We ran LDA on CsKRb3F5 (Cm, no. 8) (remark: doubtful: it includes the strain energy of another functional's geometry) and found that its enthalpy of mixing ΔH_mix from the C2/m end members CsRb4F5 and CsK4F5 is 2.274 meV/atom.

We ran LDA on CsK3RbF5 (Cm, no. 8) (remark: doubtful: it includes the strain energy of another functional's geometry) and found that its enthalpy of mixing ΔH_mix from the C2/m end members CsRb4F5 and CsK4F5 is 2.095 meV/atom.

When CsK2Rb2F5 (C2/m) is calculated with HSE (remark: doubtful: it includes the strain energy of another functional's geometry), the enthalpy of mixing ΔH_mix from the C2/m end members CsRb4F5 and CsK4F5 is 2.868 meV/atom.